a-InGaZnO4 at a low density of 5.24 g/cm³, O atom (bonded to 1 In, 1 Ga and 1 Zn; 3.22 Å from the defect) at an O vacancy (charge +2; the missing O was bonded to 2 Ga and 1 Zn; nearest metals Ga at 2.3 Å, Ga at 2.8 Å, Zn at 3.4 Å and In at 4.0 Å)
functional: HSE06 on r2SCAN geometries
remark: such values missed their lab check; a learned potential made the glass
¹⁷O quadrupolar coupling constant C_Q: 4.84 MHz